compound & symmetry & case & theory & computed smallest direct gap [eV] \\
\hline
Rb2Cd2OSe2 & C2/m & (010) surface, 10.6 Å film & HISS & 2.822 \\
MgZnSSe(11-20) surface & R3m, No. 160 & slab thickness = 6.0 Å & HSE06@PBE & 3.517 \\
zinc-blende ZnPo(110) surface & - & slab thickness = 11.1 Å & PBEsol & 0.707 \\
Tl2ZnSnSe4(100) surface & I-42m, No. 121 & slab thickness = 12.0 Å & HSE06 & 1.351 \\